First-principles data

LAK predicts that Au1 Cu1 Sn8 (C222, No. 21) (remark: doubtful: it includes the strain energy of another functional's geometry) has a ΔHf of 0.27 eV per atom. DFT (PBEsol) gives Cd4 Sc1 (I4/m, No. 87) (-2% uniaxial strain along [001]) a density of states at the Fermi energy of 0.547 states/eV per atom, a ΔE vs. the undeformed cell of 2.245 meV per atom and a uniaxial tensile stress (negative in compression) of -1.535 GPa. PBE0@PBE predicts that In2GaAlSb4 (Pmm2) has a theoretical electronic band gap of 1.54 eV. vdW-DF-cx gives HfTi2MoN4 (P3m1) a density of states N(E) averaged over approximately EF ± 0.2 eV of 0.566 states/eV per atom.